B20 RuSi
functional: PBE
volumetric mass density: 8.078 g/cc
mean nearest-neighbour distance: 2.393 angstrom
cell length a: 4.736 angstrom
Ru-site bond length averaged over the 13 nearest neighbours: 2.709 angstrom
lab value: density = 8.3 g/cm³ (cubic, T^4), a = 4.7 Å (cubic, T^4)

tetragonal Mg₂ZnN₂ (I4/mmm)
functional: PBEsol
volumetric mass density: 3.980 g/cc
mean nearest-neighbour distance: 1.959 angstrom
cell length a: 3.125 angstrom
unit cell dimension c: 12.14 angstrom
Mg-site bond length averaged over the 5 nearest neighbours: 2.210 angstrom

rhombohedral HfMoCSi (R3m)
functional: r²SCAN
volumetric mass density: 9.178 g/cc
mean nearest-neighbour distance: 2.292 angstrom
cell length a: 3.234 angstrom
unit cell dimension c: 18.85 angstrom
Hf-site bond length averaged over the 3 nearest neighbours: 2.237 angstrom

orthorhombic Pt₃Cd₃In₂ (Pmm2)
functional: PBEsol
volumetric mass density: 13.31 g/cc
mean nearest-neighbour distance: 2.851 angstrom
cell length a: 4.535 angstrom
b: 5.894 angstrom
unit cell dimension c: 5.378 angstrom
average In-site bond length (first coordination sphere): 2.891 angstrom

monoclinic ScAlO₃ (C2/c)
functional: r²SCAN
volumetric mass density: 4.229 g/cc
mean nearest-neighbour distance: 1.908 angstrom
cell length a: 8.802 angstrom
b: 5.143 angstrom
unit cell dimension c: 5.093 angstrom
β angle of the conventional unit cell: 125.2 degrees
lab value: ScAlO3 (perovskite, Pnma): density = 4.28 g/cm³

GaAlBi2 (P-4m2)
functional: PBE
volumetric mass density: 6.388 g/cc
mean nearest-neighbour distance: 2.789 angstrom
cell length a: 4.566 angstrom
unit cell dimension c: 6.419 angstrom
Bi-site bond length averaged over the 4 nearest neighbours: 2.790 angstrom

wurtzite ZnSe
functional: LDA
volumetric mass density: 5.513 g/cc
mean nearest-neighbour distance: 2.416 angstrom
cell length a: 3.938 angstrom
unit cell dimension c: 6.476 angstrom
Se-site bond length averaged over the 4 nearest neighbours: 2.417 angstrom
lab value: density = 5.266 g/cm³ (wurtzite), a = 3.996 Å (wurtzite, 298 K, metastable phase)

orthorhombic TeGeO₄ (Cmmm)
functional: PBEsol
volumetric mass density: 6.150 g/cc
mean nearest-neighbour distance: 1.960 angstrom
cell length a: 6.755 angstrom
b: 6.805 angstrom
unit cell dimension c: 3.104 angstrom
Ge-site bond length averaged over the 6 nearest neighbours: 1.942 angstrom

orthorhombic Rb₂Cu₃S₄ (Fmmm)
functional: r²SCAN
volumetric mass density: 3.766 g/cc
mean nearest-neighbour distance: 2.525 angstrom
cell length a: 6.205 angstrom
b: 9.802 angstrom
unit cell dimension c: 14.20 angstrom
Cu-site bond length averaged over the 4 nearest neighbours: 2.308 angstrom

cubic KC (F4̄3m)
functional: PBEsol
volumetric mass density: 1.303 g/cc
mean nearest-neighbour distance: 2.765 angstrom
cell length a: 6.387 angstrom
minimum distance from K to any other atom: 2.765 angstrom
lab value: KC (I41/acd): density = 1.62 g/cm³ (X-ray)

VReS3Se (P3m1)
functional: PBE+D3(BJ)
volumetric mass density: 6.592 g/cc
mean nearest-neighbour distance: 2.386 angstrom
cell length a: 3.206 angstrom
unit cell dimension c: 11.66 angstrom
V-site bond length averaged over the 6 nearest neighbours: 2.405 angstrom

monoclinic YInGa₂Al₂Sb₆ (Cm)
functional: PBEsol
volumetric mass density: 4.941 g/cc
mean nearest-neighbour distance: 2.690 angstrom
cell length a: 16.66 angstrom
b: 4.444 angstrom
unit cell dimension c: 10.73 angstrom
β angle of the conventional unit cell: 107.4 degrees

trigonal CuHgO₂ (P3m1)
functional: PBEsol
volumetric mass density: 9.024 g/cc
mean nearest-neighbour distance: 1.986 angstrom
cell length a: 3.241 angstrom
unit cell dimension c: 5.992 angstrom
Hg-site bond length averaged over the 4 nearest neighbours: 2.253 angstrom

cubic KMgLaMoO₆ (F4̄3m)
functional: PBE
volumetric mass density: 5.220 g/cc
mean nearest-neighbour distance: 2.112 angstrom
cell length a: 7.946 angstrom
Mo-site bond length averaged over the 6 nearest neighbours: 1.922 angstrom

Ga4InN5 (R-3m)
functional: r²SCAN
volumetric mass density: 7.651 g/cc
mean nearest-neighbour distance: 2.143 angstrom
cell length a: 3.050 angstrom
unit cell dimension c: 37.49 angstrom
Ga-site bond length averaged over the 6 nearest neighbours: 2.133 angstrom

B20 CoSi (P2₁3), (001) in-plane biaxial strain of -3%
functional: PBEsol
volumetric mass density: 7.091 g/cc
mean nearest-neighbour distance: 2.254 angstrom
smallest first-neighbour distance of silicon: 2.254 angstrom
longest Si bond length in the first coordination shell: 2.738 angstrom
perpendicular strain ε⊥ along the (001) normal: 2.661 %
lab value: unstrained CoSi (B20, P213): density = 6.5 g/cm³

orthorhombic Ga₂Al₂PN₃ (Amm2), Amm2 ordered phase
functional: PBE
volumetric mass density: 4.135 g/cc
mean nearest-neighbour distance: 2.002 angstrom
cell length a: 3.342 angstrom
b: 6.814 angstrom
unit cell dimension c: 9.395 angstrom

rhombohedral InGa₃AlP₅ (R3m)
functional: PBE
volumetric mass density: 3.831 g/cc
mean nearest-neighbour distance: 2.397 angstrom
cell length a: 3.954 angstrom
unit cell dimension c: 48.58 angstrom
P-site bond length averaged over the 4 nearest neighbours: 2.425 angstrom

wurtzite ZnS
functional: PBE
volumetric mass density: 4.006 g/cc
mean nearest-neighbour distance: 2.357 angstrom
cell length a: 3.846 angstrom
unit cell dimension c: 6.306 angstrom
S-site bond length averaged over the 4 nearest neighbours: 2.358 angstrom
lab value: density = 4.09 g/cm³ (wurtzite 2H, X-ray density), a = 3.82, c = 6.26 Å (hexagonal)

rock-salt ZrN (Fm-3m), +3% biaxial strain in the (110) plane
functional: PBEsol
volumetric mass density: 7.130 g/cc
mean nearest-neighbour distance: 2.288 angstrom
smallest first-neighbour distance of nitrogen: 2.288 angstrom
longest N bond length in the first coordination shell: 2.344 angstrom
perpendicular strain ε⊥ along the (110) normal: -2.038 %
lab value: unstrained ZrN (NaCl type, Fm-3m): density = 7.349 g/cm³ (X-ray density)

rhombohedral NiFe (R3̄m)
functional: PBE
volumetric mass density: 8.388 g/cc
mean nearest-neighbour distance: 2.517 angstrom
cell length a: 2.517 angstrom
unit cell dimension c: 12.40 angstrom
minimum distance from Ni to any other atom: 2.517 angstrom
lab value: NiFe (tetrataenite, P4/mmm): density = 8.28 g/cm³

cubic Laves phase YIr₂, (001) in-plane biaxial strain of -1%
functional: PBEsol
volumetric mass density: 15.09 g/cc
mean nearest-neighbour distance: 2.776 angstrom
smallest first-neighbour distance of iridium: 2.623 angstrom
longest Ir bond length in the first coordination shell: 2.650 angstrom
perpendicular strain ε⊥ along the (001) normal: 1.076 %

tetragonal Cd₄SSe₃ (P4/mmm)
functional: r²SCAN
volumetric mass density: 6.646 g/cc
mean nearest-neighbour distance: 2.772 angstrom
cell length a: 3.992 angstrom
unit cell dimension c: 11.27 angstrom
Cd-site bond length averaged over the 6 nearest neighbours: 2.821 angstrom

trigonal InGa₂SbAs₂ (P3m1)
functional: LDA
volumetric mass density: 5.634 g/cc
mean nearest-neighbour distance: 2.509 angstrom
cell length a: 4.179 angstrom
unit cell dimension c: 10.25 angstrom
Sb-site bond length averaged over the 4 nearest neighbours: 2.595 angstrom

trigonal HfTaCSn (P3m1)
functional: PBEsol
volumetric mass density: 10.69 g/cc
mean nearest-neighbour distance: 2.376 angstrom
cell length a: 3.265 angstrom
unit cell dimension c: 16.50 angstrom
average Hf-site bond length (first coordination sphere): 2.936 angstrom

monoclinic YAlO₃ (Cm)
functional: r²SCAN
volumetric mass density: 4.409 g/cc
mean nearest-neighbour distance: 1.937 angstrom
cell length a: 12.55 angstrom
b: 3.137 angstrom
unit cell dimension c: 6.617 angstrom
β angle of the conventional unit cell: 108.5 degrees
lab value: YAlO3 (orthorhombic, Pnma): density = 5.35 g/cm³ (single crystal, undoped)

tetragonal Cu₂ZnSnSe₄ (P4mm)
functional: rev-vdW-DF2
volumetric mass density: 5.557 g/cc
mean nearest-neighbour distance: 2.521 angstrom
cell length a: 4.886 angstrom
unit cell dimension c: 7.849 angstrom
average Se-site bond length (first coordination sphere): 2.486 angstrom
lab value: Cu2ZnSnSe4 (tetragonal, I-4): density = 5.671 g/cm³ (single crystal, grown by Bridgman method, X-ray density)

rock-salt HfC (Fm3̄m)
functional: LDA
volumetric mass density: 13.18 g/cc
mean nearest-neighbour distance: 2.289 angstrom
cell length a: 4.579 angstrom
Hf-site bond length averaged over the 6 nearest neighbours: 2.289 angstrom
lab value: density = 12.76 g/cm³ (cubic, theoretical density), a = 4.646 Å (NaCl type)

cubic LiIrSc₂ (Fm3̄m)
functional: PBEsol
volumetric mass density: 7.110 g/cc
mean nearest-neighbour distance: 2.799 angstrom
cell length a: 6.464 angstrom
Ir-site bond length averaged over the 8 nearest neighbours: 2.799 angstrom

cubic NaLiMn₄S₈ (F4̄3m), (110) in-plane biaxial strain of -0.5%
functional: PBEsol
volumetric mass density: 3.478 g/cc
mean nearest-neighbour distance: 2.331 angstrom
smallest first-neighbour distance of sodium: 2.460 angstrom
longest Na bond length in the first coordination shell: 2.468 angstrom
perpendicular strain ε⊥ along the (110) normal: 0.623 %

tetragonal ThNi₄Al₈ (I4/mmm)
functional: PBEsol
volumetric mass density: 6.012 g/cc
mean nearest-neighbour distance: 2.586 angstrom
cell length a: 8.630 angstrom
unit cell dimension c: 5.063 angstrom
Ni-site bond length averaged over the 10 nearest neighbours: 2.565 angstrom

cubic CoAl₂O₄ (Fd3̄m)
functional: PBEsol
remark: not the ground state
volumetric mass density: 4.441 g/cc
mean nearest-neighbour distance: 1.921 angstrom
cell length a: 8.088 angstrom
Co-site bond length averaged over the 4 nearest neighbours: 1.945 angstrom
lab value: density = 4.5 g/cm³ (spinel, X-ray density), a = 8.105 Å (spinel)